{"compound": "thermal ALD of NbSi2 on Si-terminated NbSi2(10-12) from NbH3Cp2, then SiH3Cl", "system": "doses: 10 Pa for 2 s then 100 Pa for 10 s, with 5 s purges", "method": "a mean-field microkinetic model on optB88-vdW//rev-vdW-DF2 (worse than guessing on published processes)", "remark": "this model missed its lab check; the model has no sink for the precursor's carbon, so any that stays limits growth; saturation is unsure, as dense layers rebuild the surface; no growth of NbSi2; that may be false, as this functional puts deposition too far uphill", "net Nb deposition per ALD cycle at 100 °C [atoms/nm²]": 0.00, "net Si deposition per ALD cycle at 100 °C [atoms/nm²]": 0.00}